B2GP-PLYP-D3(BJ)//ωB97X-D3(BJ) gives the gas-phase dissociation RuCp(CO) → Ru(CO) + Cp (remark: not checked against measurements) a bond dissociation energy at 0 K of 3.74 eV.
B2GP-PLYP-D3(BJ)//ωB97X-D3(BJ) gives the gas-phase dissociation SiCl(NCO) → Si(NCO) + Cl (remark: not checked against measurements) a bond dissociation energy at 0 K of 4.39 eV.
ωB97M-V//ωB97X-D3(BJ) predicts that the gas-phase dissociation Si(NMe2)(OMe)2 → Si(NMe2)(OMe) + OCH3 (remark: not checked against measurements) has a bond dissociation energy at 0 K of 2.57 eV.
PBE0-D3(BJ)//ωB97X-D3(BJ) gives the V + NH2 dissociation channel of the isolated V(NH2) molecule (remark: not checked against measurements; a ground state's spin is unsure) a bond dissociation energy at 0 K of 3.79 eV.
CCSD(T)//ωB97X-D3(BJ) predicts that homolytic Pd–allyl bond cleavage in gas-phase Pd(allyl) (remark: not checked against measurements) has a bond dissociation energy at 0 K of 1.77 eV.
ωB97M-V//ωB97X-D3(BJ) gives the vapor-phase elimination of atomic F from C2F3Cl to give CF2CCl (parent molecule: chlorotrifluoroethylene) (remark: not checked against measurements) a bond dissociation energy at 0 K of 5.11 eV.
CCSD(T)//ωB97X-D3(BJ) gives the vapor-phase elimination of atomic F from GeFI to give GeI (remark: not checked against measurements) a bond dissociation energy at 0 K of 5.26 eV.
ωB97M-V//ωB97X-D3(BJ) predicts that the reaction AsH2(NH2)(g) → AsH2(g) + NH2(g) (remark: not checked against measurements) has a bond dissociation energy at 0 K of 2.69 eV.
CCSD(T)//ωB97X-D3(BJ) predicts that the gas-phase dissociation GeMe(CF3) → Ge(CF3) + CH3 (remark: not checked against measurements) has a bond dissociation energy at 0 K of 2.83 eV.
B2GP-PLYP-D3(BJ)//ωB97X-D3(BJ) gives the vapor-phase elimination of atomic F from SnF2Br to give SnFBr (remark: not checked against measurements) a bond dissociation energy at 0 K of 2.73 eV.
CCSD(T)//ωB97X-D3(BJ) predicts that the vapor-phase elimination of atomic Cl from Hf(SiH3)Cl3 to give Hf(SiH3)Cl2 (remark: not checked against measurements) has a bond dissociation energy at 0 K of 5.41 eV.
PBE0-D3(BJ)//ωB97X-D3(BJ) gives the gas-phase dissociation Hf(OtBu)4 → Hf(OtBu)3 + OtBu (remark: not checked against measurements) a bond dissociation energy at 0 K of 5.07 eV.
B2GP-PLYP-D3(BJ)//ωB97X-D3(BJ) gives the gas-phase dissociation HfMeF2 → HfF2 + CH3 (remark: not checked against measurements; the spin-orbit correction may lower a closed shell slightly too much) a bond dissociation energy at 0 K of 2.98 eV.
PBE0-D3(BJ)//ωB97X-D3(BJ) predicts that the vapor-phase elimination of atomic Cl from BCl2(NH3) to give BCl(NH3) (remark: not checked against measurements) has a bond dissociation energy at 0 K of 4.56 eV.
B2GP-PLYP-D3(BJ)//ωB97X-D3(BJ) gives the gas-phase dissociation Hf(MeCp)2Me → Hf(MeCp)2 + CH3 (remark: not checked against measurements; a ground state's spin is unsure) a bond dissociation energy at 0 K of 3.28 eV.
ωB97M-V//ωB97X-D3(BJ) predicts that the reaction Rh(CO)2(g) → Rh(CO)(g) + CO(g) (remark: not checked against measurements) has a bond dissociation energy at 0 K of 1.24 eV.
r2SCAN-D4//ωB97X-D3(BJ) gives the vapor-phase elimination of atomic H from CF3CF2CH3 to give CF3CF2CH2 (parent molecule: 1,1,1,2,2-pentafluoropropane) (remark: not checked against measurements) a bond dissociation energy at 0 K of 4.25 eV.
B2GP-PLYP-D3(BJ)//ωB97X-D3(BJ) predicts that the gas-phase dissociation SiCl2(OSiH3) → SiCl(OSiH3) + Cl (remark: not checked against measurements) has a bond dissociation energy at 0 K of 2.77 eV.
B2GP-PLYP-D3(BJ)//ωB97X-D3(BJ) predicts that the gas-phase dissociation NMe2 → MeN=CH2 + H (parent molecule: dimethylaminyl radical) (remark: not checked against measurements) has a bond dissociation energy at 0 K of 1.40 eV.
B2GP-PLYP-D3(BJ)//ωB97X-D3(BJ) gives the gas-phase dissociation SiMe2(OH) → SiMe(OH) + CH3 (remark: not checked against measurements) a bond dissociation energy at 0 K of 2.22 eV.
r2SCAN-D4//ωB97X-D3(BJ) predicts that the B + SiH3 dissociation channel of the isolated B(SiH3) molecule (remark: not checked against measurements; a structure keeps a stray imaginary mode) has a bond dissociation energy at 0 K of 2.50 eV.
B2GP-PLYP-D3(BJ)//ωB97X-D3(BJ) predicts that the vapor-phase elimination of atomic Br from MoO2ClBr to give MoO2Cl (remark: not checked against measurements) has a bond dissociation energy at 0 K of 3.80 eV.
PBE0-D3(BJ)//ωB97X-D3(BJ) predicts that the vapor-phase elimination of atomic O from SiO(OH) to give Si(OH) (remark: not checked against measurements) has a bond dissociation energy at 0 K of 5.58 eV.
CCSD(T)//ωB97X-D3(BJ) predicts that the Sc–H bond in gas-phase ScH (remark: not checked against measurements; a ground state's spin is unsure) has a bond dissociation energy at 0 K of 2.26 eV.